Computed values

Task: estimate the DD-r2SCAN result for the Al_i defect in corundum (Al2O3) (total spin moment of 0 μB in the -1 charge state and 1 μB in the -2 charge state, with a metastable structure in the -1 charge state).
Answer: mass-weighted displacement ΔQ between the charge states (-1/-2) 2.99 amu^½ Å and largest displacement of an atom between the charge states (-1/-2) 0.32 Å